Simulation summary

With r2SCAN+rVV10, we obtain for wurtzite Al0.67Sc0.33N with 2.08% Mg and 2.08% Si on the cation sublattice (stress-free, one quasi-random Al30Sc16SiMgN48 cell, uniform polarization reversal through the layered hexagonal structure) a volume per cation site (at the transition state) of 22.04 Å³, a c/a ratio (at the transition state) of 1.294 and a calculated band gap (at the transition state) of 2.16 eV. Calculations on the recoil ejection of HfF from the surface of fluorinated monoclinic HfO2(001), with 7.6 bridging F per nm², then modified (O replaced by 2 F: 0.9 per nm²) (kick along the outward normal to the group HfF as a whole, which has 3 Hf-O and 3 Hf-F bonds to the surface and whose Hf lies 1.70 Å below the highest atom, 1.06 nm² cell at 0 K, one trajectory after a recoil of 16.03 eV, the departing fragment being the kicked atoms with any ligands that hung on them, less any that have broken away) with r2SCAN molecular dynamics (remark: may be off, as the trajectory didn't conserve energy well) yield a force pulling the departing fragment back (at 341.86 fs) of -0.73 eV/Å and a force pulling the departing fragment back (at 380.86 fs) of -0.25 eV/Å. With PBEsol ΔSCF on r2SCAN geometries, we obtain for F on O's site next to Hf on Y's site in cubic Y2O3 [Ia-3] (charge 0, on the Y site with 6 O at 2.25 to 2.33 Å, atom: F with 4 Y at 2.28 to 2.44 Å and 5 O at 2.56 to 2.66 Å, part of the defect) (remark: such values missed their lab check, which had only other elements) a core-level F 1s binding-energy shift (relative to F on O's site at charge +1) of -1.47 eV. Calculations on C bound to the Mo vacancy in Mo3Al [Pm-3n, no. 223] (C next to 4 Mo and 2 Al) with DFT (r2SCAN) (remark: rough, from a coarse k-mesh) yield a relaxation volume of -4.0 Å³. With DFT (r2SCAN), we obtain for a Si vacancy with added 2 H near the interface of HfO2/SiO2 on Si0.75Ge0.25(001) strained to Si (3.1 Å into the Si0.75Ge0.25 from interface 1, the upper (001) face of Si0.75Ge0.25 against SiO2) (remark: one site in one model; the defect moves or rebonds away from this site; not checked against measurements) a passivation reaction energy (negative if exothermic) exchanging atoms with H2 molecules (Fermi level at mid-gap of Si0.75Ge0.25) of -1.54 eV. Calculations on an In atom (with a share of the trapped electrons; neighbours O at 2.10, 2.10, 2.21, 2.32 and 2.33 Å; nearest metal In at 2.89 Å; 2.29 Å from the defect) at an O vacancy (charge 0; the missing O was bonded to 3 In and 1 Zn; nearest metals In at 1.8 Å, Zn at 2.1 Å, In at 2.3 Å, In at 2.3 Å and Ga at 3.3 Å) in amorphous indium gallium zinc oxide with an atomic ratio of In:Ga:Zn = 2:1:1 with DFT (r2SCAN) (remark: a learned potential made the glass) yield a gain of s electrons in the atom's sphere (relative to the same atom without the defect) of 0.06. With DD-RSH-CAM, we obtain for a potassium dopant on a niobium site in B-niobium pentoxide [C2/c, no. 15] an emission width at 300 K (hole capture at charge -2) of 0.85 eV. With TASK on r2SCAN geometries, we obtain for GaP (space group F-43m) doped with 7.7×10²⁰ cm⁻³ Sn occupying 3.12% of the Ga sublattice (periodic array of neutral dopants, at the undoped r2SCAN lattice, no spin-orbit coupling) (remark: not checked against measurements) a shift of the valence band edge on doping (aligned at the host's cores) of -0.028 eV, a spectral weight kept by the valence band edge of 100 %, a share of the valence band edge on Sn of 0.7 %, a shift of the conduction band edge on doping (aligned at the host's cores) of -0.109 eV, a spectral weight kept by the conduction band edge of 84 % and a share of the conduction band edge on Sn of 10 %.